According to r2SCAN+rVV10, intermetallic Ca3TlBi2 (space group Immm, #71) has a net spin moment of 0.00 Bohr magnetons per atom.